At the DFT (PBEsol) level, polar orthorhombic HfO2 with both Si substitution (6.25% of cation sites) and uncompensated O-site vacancies (3.12% of O sites) (fully relaxed Hf30Si2O62 supercell, one special quasi-random structure) (remark: not checked against measurements) shows a lattice constant a of 5.230 Å, a lattice constant b of 4.982 Å and a lattice constant c of 4.982 Å. At the optB88-vdW//rev-vdW-DF2 level, Si-terminated PtSi(011) slab (axes b < a < c) carrying adsorbed NO (remark: the same calculation in rev-vdW-DF2 missed its lab check on binding energies) shows a harmonic free energy of adsorption at 10 Pa (200 °C) of -0.17 eV, a harmonic free energy of adsorption at 10 Pa (300 °C) of 0.09 eV and a harmonic free energy of adsorption at 10 Pa (400 °C) of 0.34 eV. At the LAK on r2SCAN geometries level, an O atom (bonded to 1 In and 2 Ga; 3.53 Å from the defect) at an O vacancy (charge 0; the missing O was bonded to 1 In and 2 Ga; nearest metals Ga at 1.6 Å, Ga at 1.8 Å, In at 2.3 Å, Zn at 2.9 Å and Zn at 3.0 Å) in amorphous InGaZnO4 (remark: such values missed their lab check; a learned potential made the glass) shows a quadrupole coupling C_Q of ¹⁷O of 5.38 MHz. At the ωB97X-D3(BJ) level, the gas-phase silylation RuOF4 + SiH4 → RuO(SiH3)F3 + HF shows a H-F distance (new bond in the second product) of 0.93 Å and a H-F Mayer bond order (new bond in the second product) of 0.97. According to B2GP-PLYP-D3(BJ)//ωB97X-D3(BJ), the loss of NH2 from Al(NH2)3 to give Al(NH2)2 in the gas phase (remark: not checked against measurements) has a bond dissociation energy at 0 K of 4.55 eV. At the r2SCAN+rVV10//rev-vdW-DF2 level, Al(N(CH3)3) adsorbed on Rh(111) precovered with 9.9 AlCl per nm² (1.01 nm² cell) (remark: the same calculation in rev-vdW-DF2 missed its lab check on clean surfaces; an adsorbed state may be short-lived; the slab's lower magnetic state isn't used) shows a formation energy (against Al(s), CH4(g), NH3(g) and H2(g)) of 2.93 eV. At the r2SCAN+rVV10 level, the reaction [C2H3N3]* + Ru(tmm)(CO)3 → [C2H3N3]Ru(tmm)(CO)2* + CO (Ru(tmm)(CO)3 = tricarbonyl(trimethylenemethane)ruthenium) at a full inhibitor layer of 1,2,4-triazole (bound by triazole → C2H3N3*; 3.8 per nm²) on pristine Ru(0001) (lateral cell area: 1.57 nm²) (remark: not checked against measurements; from a constrained structure, not a true saddle) shows a transition-state energy (relative to the separated reactants) of 0.89 eV and an activation barrier (from the adsorbed state) of 1.62 eV. According to r2SCAN ΔSCF on HSE06 geometries, the mean line of the regular Si atoms inside the Si in a stack of SiO2/Si(001) structure after nitridation (remark: one small model of the interface) has a core-level Si 2p binding energy (from the valence band maximum of Si, calibrated to one measured line) of 99.28 eV. According to transition-state theory on optB88-vdW//r2SCAN+rVV10, bis(tert-butylimido)bis(dimethylamido)molybdenum adsorbed on a full inhibitor layer of butanal (bound by butanal → C4H7O* + ½ H2; 5.9 per nm²), less one molecule per cell, on pristine Mo(110) (lateral cell area: 1.54 nm²) (remark: not checked against measurements; with estimated vibrations) has a log10 of the rate constant of molecular desorption in s⁻¹ (150 °C) of 8.9, a log10 of the rate constant of molecular desorption in s⁻¹ (250 °C) of 11.0 and a log10 of the rate constant of molecular desorption in s⁻¹ (350 °C) of 12.4. At the transition-state theory on optB88-vdW//r2SCAN+rVV10 level, the reaction O-H* + HfI4 → O-HfI3* + HI on amorphous Ta2O5 with 4.7×10¹⁴ OH/cm² (A = 1.27 nm², P = 10 Pa) (remark: r2SCAN+rVV10 missed its lab check on sticking probabilities; one patch of a glass that a learned potential made; the slab has a lower form) shows a log10 of the reverse rate constant in s⁻¹ (250 °C) of 5.3 and a log10 of the reaction probability per collision (250 °C) of 0.0. According to r2SCAN+rVV10, Li adatom on a free-standing 1H-WSe2 monolayer containing a single top-layer Se vacancy (remark: this method missed its lab check) has a binding energy (at its deepest site, against the free atom, positive if bound) of 2.35 eV, an energy relative to bulk Li (at its deepest site) of -0.72 eV and an energy relative to an adatom on the pristine sheet (at its deepest site) of -1.15 eV. At the unimolecular rate theory on CCSD(T)//PBE0-D3(BJ) level, gaseous HiPr-amd (10 Pa in 100 Pa of N2, HiPr-amd: N,N'-diisopropylacetamidine) (remark: the same calculation in ωB97M-V missed its lab check on main-group rates; faster routes may be missing) shows a log10 of the total one-step unimolecular decomposition rate in s⁻¹ (100 °C) of -19.5, a log10 of the total one-step unimolecular decomposition rate in s⁻¹ (200 °C) of -12.6, a log10 of the total one-step unimolecular decomposition rate in s⁻¹ (300 °C) of -8.0, a log10 of the total one-step unimolecular decomposition rate in s⁻¹ (400 °C) of -4.2 and a temperature at which the total one-step unimolecular decomposition rate reaches 0.01 s⁻¹ of 470 °C. According to HSE06 on r2SCAN+rVV10 geometries, polar orthorhombic (Pca21) Hf0.5Zr0.5O2 with Co on 3.12% of the cation sites and compensating vacancies on 1.56% of the O sites (unstressed, one Zr16Hf15CoO63 SQS, uniform polarization inversion, polar → tetragonal → reversed polar) has a calculated band gap (at the transition state) of 4.59 eV. According to hybrid DFT (HSE06), interstitial Zn in wurtzite BeO [P63mc] (with the pure elements as reservoirs) (remark: a lower state may be missing; not checked against measurements) has a formation energy with Fermi level at valence band top (charge -2) of 27.38 eV, a formation energy with Fermi level at valence band top (charge -3) of 36.04 eV and a formation energy with Fermi level at valence band top (charge -4) of 44.89 eV. At the ωB97X-D3(BJ) level, gaseous TeO2Cl2⁻ (doublet, anion of: dichlorodioxotellurium) shows a highest Hirshfeld spin population on one O atom of 0.88 and a Hirshfeld spin population on each Cl atom of 0.07. According to transition-state theory on r2SCAN+rVV10, the reaction [C5H7O2]* + Mo(MeCp)(CO)2(NO) → [C5H7O2]Mo(MeCp)(CO)(NO)* + CO (Mo(MeCp)(CO)2(NO) = dicarbonyl(methylcyclopentadienyl)(nitrosyl)molybdenum) at a full inhibitor layer of acetylacetone (enol) (bound by Hacac → C5H7O2* + ½ H2; 3.4 per nm²) on bare TiN(100) slab (A = 1.78 nm², P = 10 Pa) (remark: not checked against measurements; from a constrained structure, not a true saddle; its electronic state is in doubt; the final products' energy is unknown; with estimated vibrations) has a log10 of the net rate per site in s⁻¹, ignoring competing reactions (150 °C) of -42.1, a log10 of the net rate per site in s⁻¹, ignoring competing reactions (250 °C) of -34.7 and a log10 of the net rate per site in s⁻¹, ignoring competing reactions (350 °C) of -29.7. According to transition-state theory on RPBE//r2SCAN+rVV10, the etch step (*O)SiF3 + SF4(g) → *OSF3 + SiF4(g) (SF4 breaking the last Si-O back bond; once the site has reacted with 2 HF) on α-cristobalite SiO2(101) with 4.9 single silanols per nm² (1.63 nm² cell) (remark: r2SCAN+rVV10 missed its lab check on barriers) has a log10 of the rate of crossing the barrier in s⁻¹ (from the gas at 1 Torr, per free site, 25 °C) of -33.7, a log10 of the rate of crossing the barrier in s⁻¹ (from the gas at 1 Torr, per free site, 250 °C) of -19.8 and a log10 of the rate of crossing the barrier in s⁻¹ (from the gas at 1 Torr, per free site, 600 °C) of -12.2. According to r2SCAN+rVV10, a single Si adatom on bare NiSi(010), in the setting Pnma, whose b is the shortest axis (remark: this method missed its lab check on barriers; the thin slab distorts; the surface is metastable, as it has a lower form) has a hopping diffusion barrier in the easiest direction of 1.050 eV and a hopping diffusion barrier in the second easiest direction of 1.342 eV. According to r2SCAN-D4//ωB97X-D3(BJ), gaseous In(SH)3 (name: tris(sulfanyl)indium) (remark: not checked against measurements) has a vertical ionization energy of 9.15 eV, an adiabatic ionization energy of 8.96 eV, a vertical electron affinity of 0.34 eV, an adiabatic electron affinity of 1.62 eV and an anion vertical detachment energy of 2.54 eV. According to r2SCAN+rVV10, tetragonal (P42/nmc) Hf0.5Zr0.5O2 with In on 12.5% of the cation sites and compensating vacancies on 3.12% of the O sites (stress-free, one quasi-random Hf14Zr14In4O62 cell) (remark: not checked against measurements) has a shortest edge of the pseudocubic cell of 5.074 Å, a middle edge of the pseudocubic cell of 5.085 Å and a longest edge of the pseudocubic cell of 5.170 Å. According to HSE06-D3(BJ)//r2SCAN+rVV10 with a ωB97M-V cluster correction, the etch step (*GeCl)(*Si)2SiCl + HCl(g) → (*Si)2SiCl2 + *GeHCl (HCl breaking the Si-Ge dimer bond) on Si0.5Ge0.5(100)-2×1 with one Cl saturating the dangling bond of each dimer atom (reacting Si initially bonded to Cl (2.05 Å), Si (2.34 Å), Si (2.36 Å) and Ge (2.47 Å), breaking the 2.47 Å bond, cell area 1.22 nm²) (remark: r2SCAN+rVV10 missed its lab check on barriers; one random arrangement of the alloy) has an activation barrier (from the adsorbed state) of 1.89 eV, a transition-state energy (relative to the separated reactants) of 1.73 eV, a reverse barrier of 1.89 eV and an overall barrier (largest rise from any state to a later one) of 1.89 eV. At the r2SCAN-D4//ωB97X-D3(BJ) level, gaseous Bi(SiH3)2 (name: bis(silyl)bismuth) (remark: not checked against measurements) shows a vertical ionization energy of 7.81 eV, an adiabatic ionization energy of 7.61 eV, a vertical electron affinity of 1.70 eV, an adiabatic electron affinity of 1.87 eV and an anion vertical detachment energy of 1.98 eV. At the transition-state theory on r2SCAN+rVV10 (no better than guessing on published processes) level, the initial uptake of Mo(CO)6 after the inhibitor butyl(dimethylamino)dimethylsilane (100 Pa; a layer with a one-molecule gap in each cell wherever it stays) on pair of bare Mo(110) and, as its reference, amorphous SiO2 with 4.1 OH/nm² (gas-phase precursor at a pressure of 10 Pa) (remark: this method missed its lab check on sticking probabilities; first steps on ideal surfaces, not a film's selectivity; one patch of a glass that a learned potential made; the slab has a lower form; this approach missed its lab check on selectivity; uptake on Mo(110) may be too high; uptake on SiO2 is rough) shows a log10 of the uptake rate on Mo(110) over that on SiO2 (150 °C) of 14.5, a log10 of the uptake rate on Mo(110) over that on SiO2 (250 °C) of 12.5 and a log10 of the uptake rate on Mo(110) over that on SiO2 (350 °C) of 11.1. According to r2SCAN+rVV10, (cyclopentadienyl)tris(dimethylamido)zirconium adsorbed on NH2/NH-terminated amorphous Si3N4 (4.3 NH2/nm², 4.3 NH/nm²) (lateral cell area: 1.16 nm²) (remark: not checked against measurements; one patch of a glass that a learned potential made; the slab has a lower form) has a molecular adsorption energy (negative if bound) of -1.10 eV.